Calculations on the point defect V_Rb⁰ in rubidium sodium rhodium bromide Rb₂NaRhBr₆ (space group P-3m1, No. 164) (relative to the pure elements, supercell of 30 atoms) with DFT-r2SCAN yield an energy of formation of 4.8 eV.
With MACE-MPA-0 (machine-learned potential), we obtain for the point defect V_Ca⁰ (9-fold site) in calcium bismuth oxide Ca₅Bi₃O₁₂ (space group P-62m, No. 189) (relative to the pure elements, supercell of 40 atoms) an energy of formation of 6.7 eV.
Calculations on a neutral F interstitial in SnHfGe2O7 (space group C2) (33-atom cell, from the pure elements) with DFT-r2SCAN yield an energy of formation of -2.3 eV.
With MACE-MPA-0 (machine-learned potential), we obtain for the point defect V_P⁰ in zirconium iron phosphide ZrFe₄P₂ (space group P4₂/mnm, No. 136) (relative to the pure elements, supercell of 28 atoms) an energy of formation of 3.5 eV.
With DFT-r2SCAN, we obtain for the point defect V_Sb⁰ in scandium bismuth antimonide Sc₄BiSb₂ (space group I-42d, No. 122) (relative to the pure elements, supercell of 28 atoms) an energy of formation of 3.9 eV.
Calculations on the point defect Si_Ga⁰ (4-fold site) in lanthanum platinum gallium silicide La₂Pt₄Ga₃Si (space group P-4m2, No. 115) (relative to the pure elements, supercell of 30 atoms) with DFT-HSE06 (remark: doubtful: it includes the strain energy of another functional's geometry) yield an energy of formation of -0.3 eV.
Calculations on the point defect V_Y⁰ in yttrium platinum boride YPt₆B₂ (space group P6/mmm, No. 191) (relative to the pure elements, supercell of 54 atoms) with DFT-r2SCAN yield an energy of formation of 5.6 eV.
Calculations on the point defect Cᵢ⁰ in SrMgCu₂ intermetallic (space group P6₃/mmc, No. 194) (relative to the pure elements, supercell of 32 atoms) with DFT (LDA) (remark: doubtful: it includes the strain energy of another functional's geometry) yield an energy of formation of 1.8 eV.
Calculations on the point defect In_Sn⁰ (5-fold site) in La₂Rh₄InSn₃ intermetallic (space group P-4m2, No. 115) (relative to the pure elements, supercell of 30 atoms) with r²SCAN+SOC (remark: doubtful: it includes the strain energy of another functional's geometry) yield an energy of formation of 0.6 eV.
Calculations on the point defect V_In⁰ (site 1 of 7) in In₇P₂As₄Sb (space group R3m, No. 160) (relative to the pure elements, supercell of 42 atoms) with DFT-r2SCAN yield an energy of formation of 4.3 eV.
With DFT-PBEsol, we obtain for a neutral Ti vacancy in KLaTi2O6 (space group P4/mmm) (40-atom cell, from the pure elements) an energy of formation of 14.8 eV.
Calculations on a neutral In vacancy (next to 3 Ag, 12 Cu and 1 In) in AgCu8In3 (space group Cm) (36-atom cell, from the pure elements) with r²SCAN+D4 yield an energy of formation of 1.9 eV.
With DFT-HSE06, we obtain for the point defect Rbᵢ⁰ in beta-RbSiH₃ (relative to the pure elements, supercell of 30 atoms) (remark: doubtful: it includes the strain energy of another functional's geometry) an energy of formation of 2.1 eV.
With SevenNet-0 (machine-learned potential), we obtain for a neutral Al-on-Cr antisite in Mn2Cr3AlSe8 (space group R-3m) (28-atom cell, from the pure elements) an energy of formation of -0.6 eV.
With DFT-r2SCAN, we obtain for the point defect V_F⁰ in AlSeO₄F (space group P-1, No. 2) (relative to the pure elements, supercell of 28 atoms) (remark: doubtful: the cell, or its vacuum, may be too small for this result) an energy of formation of 5.8 eV.
With DFT-HSE06, we obtain for the point defect V_In⁰ in nickel indium phosphide Ni₅InP (space group P4/mmm, No. 123) (relative to the pure elements, supercell of 28 atoms) (remark: doubtful: it includes the strain energy of another functional's geometry) an energy of formation of 3.6 eV.
With DFT-r2SCAN, we obtain for the point defect V_Pd⁰ (site 2 of 7) in Pt₅Pd₇ intermetallic (space group Cm, No. 8) (36-atom host supercell, Pd-rich regime) an energy of formation of 1.1 eV.
With DFT-HSE06, we obtain for a neutral Ga vacancy (5-fold site) in Sr3Zn8Ga3 (space group P-1) (28-atom cell, from the pure elements) (remark: doubtful: it includes the strain energy of another functional's geometry) an energy of formation of 1.1 eV.
Calculations on the point defect V_La⁰ in La₂RuZn₃ intermetallic (space group R-3m, No. 166) (relative to the pure elements, supercell of 24 atoms) with DFT-PBEsol yield an energy of formation of 1.2 eV.
Calculations on a neutral Sr vacancy in SrCaAg (space group I4mm) (27-atom cell, from the pure elements) with DFT-r2SCAN yield an energy of formation of 1.1 eV.
Calculations on a neutral Sn vacancy (next to 2 Ge, 1 Si and 1 Sn) in Sn3SiGe4 (space group Amm2) (32-atom cell, from the pure elements) with DFT-r2SCAN (remark: doubtful: a label or description may not fit the structure that was computed) yield an energy of formation of 2.0 eV.
Calculations on the point defect V_Ca⁰ in calcium rhodium phosphide Ca₂Rh₃P (space group R-3m, No. 166) (relative to the pure elements, supercell of 24 atoms) with DFT (LDA) (remark: doubtful: it includes the strain energy of another functional's geometry) yield an energy of formation of 2.6 eV.
With DFT-PBEsol, we obtain for the point defect Ni_Ge⁰ (site 1 of 5) in titanium platinum nickel germanide Ti₅Pt₄NiGe₅ (space group Cm, No. 8) (relative to the pure elements, supercell of 45 atoms) an energy of formation of 3.3 eV.
Calculations on the point defect V_Zr⁰ (site 1 of 2) in zirconium palladium antimonide Zr₃Pd₄Sb₄ (space group I-42m, No. 121) (relative to the pure elements, supercell of 33 atoms) with DFT-PBEsol yield an energy of formation of 4.1 eV.
With DFT-HSE06, we obtain for the point defect Si_Pd⁰ in titanium palladium silicide Ti₂PdSi₂ (space group P4/mbm, No. 127) (relative to the pure elements, supercell of 30 atoms) (remark: doubtful: it includes the strain energy of another functional's geometry) an energy of formation of 2.2 eV.
Calculations on the point defect V_Rh⁰ (next to 6 Ga, 6 Rh and 2 Sc) in ScRh₆Ga₅ intermetallic (space group C2/m, No. 12) (relative to the pure elements, supercell of 36 atoms) with SevenNet-0 (machine-learned potential) yield an energy of formation of 1.3 eV.
With DFT-r2SCAN, we obtain for a neutral H interstitial in IrPt3 (space group Pm-3m) (32-atom cell, Ir-rich) an energy of formation of 0.7 eV.
Calculations on the point defect V_S⁰ in Hg₂SO₄ (space group P2/c, No. 13) (relative to the pure elements, supercell of 28 atoms) with r²SCAN+D3(BJ) (remark: doubtful) yield an energy of formation of 9.1 eV.
Calculations on the point defect V_Te⁰ (site 5 of 6) in a sheet of Bi₅SbSe₃Te₆ (relative to the pure elements, supercell of 30 atoms) with SevenNet-l3i5 (machine-learned potential) yield an energy of formation of 1.1 eV.
With r²SCAN+D4, we obtain for the point defect Hg_Cd⁰ (next to 2 Se and 2 Te) in Cd₂HgSe₂Te (space group Cm, No. 8) (relative to the pure elements, supercell of 36 atoms) an energy of formation of 0.9 eV.
With SOGGA, we obtain for a neutral Zr interstitial in Ba2ScZrO6 (space group Fm-3m) (30-atom cell, from the pure elements) (remark: doubtful: it includes the strain energy of another functional's geometry) an energy of formation of -4.5 eV.
With PET-OMAD-S+D3(BJ) (machine-learned potential), we obtain for the point defect V_S⁰ (site 2 of 4) in S (space group P2₁2₁2₁, No. 19) (relative to the pure elements, supercell of 32 atoms) an energy of formation of 0.3 eV.